Q: What does HSE give for the (101) surface of NbRu3Ge2 [P4/mmm] (11.4 Å film)?
A: The calculated band gap is 0.00 eV.

Q: What does r²SCAN give for the (001) surface of BiIn₂Sr [Pmmn] (15.2 Å film)?
A: The calculated band gap is 0.00 eV.